First-principles data

With r2SCAN meta-GGA, we obtain for Si on Hf's site next to interstitial N in monoclinic HfO2 (P21/c) (charge +3, C1 symmetry, atom: the defect's N, with 3 O, 1 Si and 1 Hf as neighbours) an on-site force constant (stiffest axis, with all other atoms held) of 52.8 eV/Å², an on-site force constant (middle axis, with all other atoms held) of 30.3 eV/Å² and an on-site force constant (softest axis, with all other atoms held) of 25.2 eV/Å².

With DFT (PBEsol), we obtain for SrTiO₃ perovskite with 2 Nd on Sr sites and 1 strontium vacancy per 4 f.u. (most stable ordering identified (Cm), optimized at zero stress) (remark: not checked against measurements) a lowest zone-center optical phonon (19-atom cell, no LO-TO splitting) of 49 cm-1 and a highest zone-center optical phonon (19-atom cell, no LO-TO splitting) of 825 cm-1.

Calculations on aqueous [SiF4(H2O)2] (octahedral, singlet) with ωB97M-V/SMD//B3LYP-D4 with 12 explicit outer waters yield a total intrinsic atomic orbital charge on the outer waters of 0.32 e.

Calculations on a beryllium substitutional on silicon in α-Si₃N₄ (Wyckoff position 6c, coordinated by 4 N at an average distance of 1.73 Å) with G0W0@r2SCAN + r2SCAN relaxation energies (remark: the host's gap may be too narrow; not converged with the cell's size; not checked against measurements) yield a transition level above valence band (-1/-2) of 1.82 eV.

Calculations on the reaction Ir(MeCp)(chd)(g) + 63/4 O2(g) → Ir(s) + 12 CO2(g) + 15/2 H2O(g) (chd: 1,3-cyclohexadiene) with optB88-vdW//rev-vdW-DF2 (remark: this method missed its lab check, putting depositions too far uphill) yield an electronic reaction energy of -66.25 eV, a reaction free energy with each gas at 1 bar (200 °C) of -67.48 eV, a reaction free energy with each gas at 1 bar (300 °C) of -67.82 eV and a reaction free energy with each gas at 1 bar (400 °C) of -68.17 eV.

With r2SCAN+rVV10, we obtain for ZnEt2 adsorbed on bare Cu2O(111) (coverage 0.81 per nm², intact) (remark: at best metastable, as a reacted form is lower in r2SCAN+rVV10) a shortest bond from adsorbate Zn to surface Cu of 2.42 Å, a shortest bond from adsorbate Zn to surface O of 2.17 Å, a shortest bond from adsorbate C to surface Cu of 1.98 Å, a largest change in Zn-C bond length on adsorption of 0.244 Å and a largest change in C-H bond length on adsorption of 0.019 Å.

Calculations on an O atom (in CH2O2; bonded to C, and to Si of the surface) of reacted HCOOH (inserted into a surface Si-Si bond) on OH- and H-passivated Si(100)-2×1 (one of each per dimer, OH lining one side of the row and H the other) (at a coverage of 0.85/nm²) with r2SCAN+rVV10 (remark: other products may be lower) yield a bond length O-C of 1.41 Å, a bond length O-Si (to the surface) of 1.65 Å and a height above the adsorbate-free surface's top heavy atom of -0.4 Å.

With r2SCAN on r2SCAN+rVV10 geometries, we obtain for a Cl atom (in ClMoO2; bonded to Mo) of the adsorbed product of the step MoO2Cl2 → MoO2Cl* + Cl* on bare monoclinic ZrO2(-111) (coverage 0.75 per nm²) (remark: the product may have lower forms) a Bader charge of Cl (ground state) of -0.46 e, a Bader charge of Cl (with the core hole, counting its charge) of 0.14 e and an adsorbate's gain of Bader electrons with the core hole (which overstates the charge transfer) of 0.33.

Calculations on an interstitial carbon atom in intermetallic Ni₂Al₃ (No. 164) with r2SCAN meta-GGA (remark: not checked against measurements) yield a formation energy relative to that of C's most stable site (extreme Ni-rich limit, where a native defect costs no energy) of 0.00 eV, a formation energy relative to that of C's most stable site (extreme Al-rich limit, where a native defect costs no energy) of 0.65 eV and a formation energy relative to that of C's most stable site (chemical potentials midway between their two extremes) of 0.16 eV.

With r2SCAN meta-GGA, we obtain for the Σ37 (750)[001] symmetric tilt grain boundary in fcc Rh a shortest Rh-Rh distance of 2.39 Å.

Calculations on monoclinic (P21/c) HfO2 with Be on 3.12% of the cation sites and compensating vacancies on 1.56% of the O sites (clamped to the polar phase's (001) plane at 0% biaxial strain, in its own lowest orientation, one quasi-random Hf31BeO63 cell) with r2SCAN+rVV10 yield a mean Born effective charge of Be of 2.03 e, a mean Born effective charge of Hf of 5.10 e and a mean Born effective charge of O of -2.54 e.

With r2SCAN+rVV10//rev-vdW-DF2, we obtain for the (010) surface of ZrSi2 (Cmcm) (outer planes as cut: Zr/Si2/Zr/Si at depths of 0.0/2.1/4.3/5.0 Å, axes: 3.7 × 14.8 × 3.7 Å) (remark: not checked against measurements) a surface energy (at mid-range chemical potentials) of 3.79 J/m².

Calculations on the Σ17 (223)[1-10] symmetric tilt grain boundary in CsCl-type NiAl with RPBE (remark: not checked against measurements; may depend on the cell's size) yield a grain boundary energy of 0.900 J/m².

Calculations on gaseous RuCl3 (name: ruthenium trichloride) with r2SCAN-D4//ωB97X-D3(BJ) yield an electronic energy of the doublet relative to the quartet of 0.54 eV and an electronic energy of the sextet relative to the quartet of 0.32 eV.

Calculations on Cu in place of one Mo atom 2.4 Å below the Si-terminated hexagonal MoSi2(10-11) surface with BEEF-vdW on rescaled rev-vdW-DF2 geometries (remark: the same calculation in rev-vdW-DF2 missed its lab check on pure metals) yield a substitution energy (Cu taken from solid Cu, Mo returned to solid Mo) of 2.20 eV and a segregation energy (from the like site 4.6 Å deep, negative if this site is favored) of -0.64 eV.

Calculations on a Ga atom (bonded to 5 O at 1.88 to 2.02 Å) (the lower in coupling of 2 such) in amorphous In-Ga oxide (In:Ga = 1:5) (defect-free, quenched sample 2) with r2SCAN meta-GGA (remark: such values missed their lab check; a learned potential made the glass; the sign means little, as η is near 1) yield a quadrupole coupling C_Q of ⁷¹Ga of -17.3 MHz and a field-gradient asymmetry η of 0.94.

Calculations on (cyclopentadienyl)trimethoxohafnium adsorbed on a full inhibitor layer of acetic acid (bound by AcOH → C2H3O2* + ½ H2; 7.4 per nm²) on clean (110) surface of tungsten (simulation cell cross-section 1.48 nm²) with transition-state theory on r2SCAN+rVV10 (remark: not checked against measurements; with estimated vibrations) yield a log10 of the rate constant of molecular desorption in s⁻¹ (150 °C) of 12.7.

With r2SCAN meta-GGA, we obtain for an extra K atom in amorphous SiO2 with one OH group to six Si (Fermi level at mid-gap) (remark: not checked against measurements; the glass is a bond-switching model) a most stable charge state of 1 e.

With BEEF-vdW on rescaled rev-vdW-DF2 geometries, we obtain for substitutional Pt at a site 3.9 Å below the Pd(100) surface (remark: the same calculation in rev-vdW-DF2 missed its lab check on pure metals) a substitution energy (Pt taken from solid Pt, Pd returned to solid Pd) of -0.07 eV.

With r2SCAN meta-GGA, we obtain for an O atom (bonded to 1 Ga and 3 Zn; 3.00 Å from the defect) at an O vacancy holding one H (charge +1; as H on metal; the missing O was bonded to 2 In and 2 Zn; nearest metals Zn at 2.0 Å, Zn at 2.0 Å, In at 2.1 Å, Zn at 3.2 Å and Ga at 3.3 Å) in amorphous InGaZnO₄ cooled from the melt at 270 K/ps (remark: such values missed their lab check; a learned potential made the glass; includes a lasting rearrangement of the glass) a quadrupole coupling C_Q of ¹⁷O of -3.40 MHz and a field-gradient asymmetry η of 0.28.

With HSE06 (partly with r2SCAN force constants) + T-matrix and Boltzmann transport, we obtain for a hydrogen substitutional on oxygen in bixbyite In₂O₃ (+1 charge state, 1 × 10²⁰ defects per cm³, excluding phonon scattering by free carriers) (remark: the same calculation in r2SCAN missed its lab check on dopants that give free carriers; the defect's scattering is probably a little low; rough, as an atom is too loosely held to be harmonic) a reduction of the lattice thermal conductivity at 300 K of 22 % and an added thermal resistivity at 300 K of 22 m K/kW.

With transition-state theory on r2SCAN-D4//PBE0-D3(BJ), we obtain for the gas-phase reaction VO(OiPr)3 → VO(OH)(OiPr)2 + propene (remark: not checked against measurements) a log10 of the high-pressure rate constant in s⁻¹ (200 °C) of -9.8, a log10 of the high-pressure rate constant in s⁻¹ (300 °C) of -5.5 and a log10 of the high-pressure rate constant in s⁻¹ (400 °C) of -2.5.

With r2SCAN+rVV10, we obtain for Ge-doped polar orthorhombic (Pca2_1) Hf₀.₅Zr₀.₅O₂ with Ge on 3.12% of the cation sites and uncompensated vacancies on 1.56% of the O sites (σ = 0, Zr₁₆Hf₁₅GeO₆₃ SQS (one configuration), homogeneous P reversal through Pbcm, O anions traversing the metal planes) (remark: this method missed its lab check; real films switch at far lower fields) an intrinsic coercive field from the path's steepest slope (forward) of 14.5 MV/cm and an intrinsic coercive field from the path's steepest slope (backward) of 14.4 MV/cm.

With ωB97M(2)//PBE0-D3(BJ), we obtain for the gas-phase reaction Fe(chd)(CO)3 → Fe(chd)(CO)2 + CO (chd: 1,3-cyclohexadiene) (remark: this method missed its lab check; a ground state's spin is unsure) a bond dissociation enthalpy at 298 K of 234.5 kJ/mol.